DFT results

PBEsol predicts that K2AgP (Cmcm, #63) has a formation enthalpy of -0.3 eV per atom.